DFT results

formula, symmetry, method, d(log moment)/d(log volume), bulk modulus B [GPa]
orthorhombic Sc₄Hf, Cmmm, r²SCAN, 2.26, 62.3
tetragonal NiPt₅Sb, P4/mmm, r²SCAN, 2.17, 198